LDA run on LiLa4CuO8 (Cmmm), [100] axis strained by +2.4%, remaining dimensions unchanged finished: mean distance to the nearest neighbour = 2.110 Å, shortest distance from Cu to its first shell of neighbours = 1.806 Å, longest distance from Cu to its first shell of neighbours = 1.806 Å